Computed values

Q: What does DFT-r2SCAN give for amorphous ZnO-SnO2-GeO2 (molar ratio 39:33:28) (remark: a learned potential made the glass)?
A: The zero-frequency dielectric constant is 12.686.

Q: What does DFT-r2SCAN give for amorphous Al2O3-MgO-SiO2 (molar ratio 33.3:38.7:28) (remark: a learned potential made the glass)?
A: The zero-frequency dielectric constant is 8.208.

Task: estimate the DFT-r2SCAN result for amorphous B41Al40Si19 oxide (remark: a learned potential made the glass).
Answer: zero-frequency dielectric constant 5.360

Q: What does DFT-r2SCAN give for amorphous Ta2O5-PbO (molar ratio 86.9:13.1) (remark: a learned potential made the glass)?
A: The zero-frequency dielectric constant is 19.245.

Task: estimate the DFT-r2SCAN result for amorphous Al2O3-Li2O (molar ratio 66:34) (remark: a learned potential made the glass).
Answer: zero-frequency dielectric constant 8.065

Task: estimate the DFT-r2SCAN result for amorphous In2O3-ZnO (36.1 mol% ZnO, balance In2O3) (remark: a learned potential made the glass).
Answer: zero-frequency dielectric constant 15.637

Task: estimate the DFT-r2SCAN result for amorphous H9Si91 (ρ = 2.272 g/cm³) (remark: a learned potential made the glass).
Answer: zero-frequency dielectric constant 15.844

Task: estimate the DFT-r2SCAN result for amorphous In74Si26 oxide (remark: a learned potential made the glass).
Answer: zero-frequency dielectric constant 12.877

Task: estimate the DFT-r2SCAN result for amorphous Si0.62Ca0.26B0.12O0.82N0.57 (remark: a learned potential made the glass).
Answer: zero-frequency dielectric constant 8.435

Task: estimate the DFT-r2SCAN result for amorphous Zr64Pb36 oxide (remark: a learned potential made the glass).
Answer: zero-frequency dielectric constant 23.479

Task: estimate the DFT-r2SCAN result for amorphous B0.38Ca0.33Al0.29O0.61N0.48 (remark: a learned potential made the glass).
Answer: zero-frequency dielectric constant 8.993

Task: estimate the DFT-r2SCAN result for amorphous Al58Y30Hf12 oxynitride with 24% N (remark: a learned potential made the glass).
Answer: zero-frequency dielectric constant 13.664

Task: estimate the DFT-r2SCAN result for amorphous Se62As20In18 (remark: a learned potential made the glass).
Answer: zero-frequency dielectric constant 18.445

Task: estimate the DFT-r2SCAN result for amorphous Al58Sr28Si14 oxynitride with 47% N (remark: a learned potential made the glass).
Answer: zero-frequency dielectric constant 10.761

Task: estimate the DFT-r2SCAN result for amorphous SnO2-In2O3-MgO (molar ratio 59.1:13.6:27.3) (remark: a learned potential made the glass).
Answer: zero-frequency dielectric constant 14.714

Q: What does DFT-r2SCAN give for amorphous HfO2-Nb2O5-Bi2O3 (molar ratio 81.7:14.8:3.6) (remark: a learned potential made the glass)?
A: The zero-frequency dielectric constant is 18.911.